When the Cl_i (q = 0) defect in RbCuCl3 in C2/c (40 atoms per supercell, pure elements as reference) is calculated with r2SCAN (remark: doubtful), the defect formation energy is 0.95 eV.
We ran optB88-vdW on a neutral Pd vacancy (next to 2 Cu and 10 Pd) in Pd7Cu in Fm-3m (32-atom cell, Pd-rich) (remark: doubtful: it includes the strain energy of another functional's geometry) and found that its defect formation energy is 1.08 eV.
We ran r2SCAN on the C_i (q = 0) defect in Ru4Al3B2 in P4/mmm (36 atoms per supercell, pure elements as reference) and found that its defect formation energy is 2.76 eV.
We ran optB88-vdW on the Mo_Hf (q = 0) defect in HfTiMo2N2 in Pm (24 atoms per supercell, pure elements as reference) (remark: doubtful: it includes the strain energy of another functional's geometry) and found that its defect formation energy is 1.56 eV.
We ran LDA on a neutral Ru vacancy in LaYRu4 in F-43m (24-atom cell, from the pure elements) (remark: doubtful: it includes the strain energy of another functional's geometry) and found that its defect formation energy is 1.41 eV.
When a neutral F vacancy in a sheet of CuF3 (32-atom cell, F-rich) is calculated with PBEsol (remark: doubtful: two programs disagree under PBEsol), the defect formation energy is 1.54 eV.
We ran AM05 on a neutral H interstitial in HfSnO4 in P-421m (24-atom cell, from the pure elements) (remark: doubtful: it includes the strain energy of another functional's geometry) and found that its defect formation energy is 1.30 eV.
When a neutral Br vacancy (site 1 of 2) in CaIn2PbBr6 in R3 (30-atom cell, from the pure elements) is calculated with rVV10 (remark: doubtful: it includes the strain energy of another functional's geometry), the defect formation energy is 3.41 eV.
We ran r2SCAN on the Al_i (q = 0) defect in Sc4Pd2Al in R-3m (28 atoms per supercell, pure elements as reference) and found that its defect formation energy is -1.05 eV.
When the Sn_Ti (q = 0) defect in SnTiF6 in C2/c (48 atoms per supercell, pure elements as reference) is calculated with r²SCAN+D3(BJ), the defect formation energy is 4.69 eV.
When the Si_Li (q = 0) defect in Li2BaSiTe4 in I-42m (32 atoms per supercell, pure elements as reference) is calculated with SevenNet-l3i5+D3(BJ) (machine-learned potential), the defect formation energy is 2.86 eV.
When the As_i (q = 0) defect in Ca2Cu2AsSb in P-6m2 (24 atoms per supercell, pure elements as reference) is calculated with LDA (remark: doubtful: it includes the strain energy of another functional's geometry), the defect formation energy is 1.00 eV.
We ran HSE06 on the Al_Sb (q = 0) defect (site 4 of 4) in In6AlSb7 in Imm2 (28 atoms per supercell, pure elements as reference) (remark: doubtful: it includes the strain energy of another functional's geometry) and found that its defect formation energy is 2.54 eV.
We ran PBEsol on the V_Se (q = 0) defect (site 6 of 7) in Cd4Zn4Se7Te in P3m1 (48 atoms per supercell, pure elements as reference) and found that its defect formation energy is 3.42 eV.
We ran LDA on a neutral Te vacancy (site 2 of 6) in Cd5HgTe6 in P1 (24-atom cell, from the pure elements) (remark: doubtful: it includes the strain energy of another functional's geometry) and found that its defect formation energy is 2.43 eV.
When the Nb_Ag (q = 0) defect in Nb2Co3Ag in Ama2 (36 atoms per supercell, pure elements as reference) is calculated with r2SCAN (remark: doubtful: it includes the strain energy of another functional's geometry), the defect formation energy is -2.99 eV.